DFT results

formula	system	method	remark	result
abstraction reaction TiBr4 + SiCl3 → TiBr3 + SiBrCl3 in the gas phase	-	r2SCAN-D4//ωB97X-D3(BJ)	the same calculation in ωB97M-V missed its lab check on transition metals' reaction enthalpies	ΔH of reaction at 298 K -36.8 kJ/mol
gas-phase reaction ZrI3 → ZrI2 + I	-	RPBE//PBE0-D3(BJ)	not checked against measurements; a ground state's spin is unsure	molar reaction enthalpy at 298 K 336.9 kJ/mol
gas-phase reaction MoO2Cl2 → MoO2Cl + Cl	-	r2SCAN+rVV10//PBE0-D3(BJ)	-	molar reaction enthalpy at 298 K 430.4 kJ/mol
gas-phase reaction Ir(MeCp)(chd) + HF → IrF(chd) + MeCpH	chd: 1,3-cyclohexadiene	ωB97M-V//PBE0-D3(BJ)	not checked against measurements	enthalpy change of the reaction at 298 K 184.0 kJ/mol; free energy change ΔG for the reaction at 298 K, 1 bar 167 kJ/mol; free energy change ΔG for the reaction at 500 K, 1 bar 156 kJ/mol; free energy change ΔG for the reaction at 700 K, 1 bar 145 kJ/mol
gas-phase reaction SiI2(CH3)2 → C2H6 + SiI2	-	ωB97M(2)//PBE0-D3(BJ)	not checked against measurements	molar reaction enthalpy at 298 K 201.6 kJ/mol
gas-phase reaction Te(OEt)2 + NH3 → Te(NH2)(OEt) + EtOH	-	ωB97M-V//PBE0-D3(BJ)	not checked against measurements	enthalpy change of the reaction at 298 K 8.9 kJ/mol; free energy change ΔG for the reaction at 298 K, 1 bar -2 kJ/mol; free energy change ΔG for the reaction at 500 K, 1 bar -10 kJ/mol; free energy change ΔG for the reaction at 700 K, 1 bar -19 kJ/mol
abstraction reaction Al(CH3)2Cl + SiH3 → Al(CH3)2 + SiH3Cl in the gas phase	-	CCSD(T)//ωB97X-D3(BJ)	-	ΔH of reaction at 298 K 61.9 kJ/mol
the gas-phase ligand exchange Ir(C2H4)2Cp + AlH3 → IrH(C2H4)2 + AlH2Cp	-	PW6B95-D3(BJ)//ωB97X-D3(BJ)	not checked against measurements	ΔH of reaction at 298 K 95.5 kJ/mol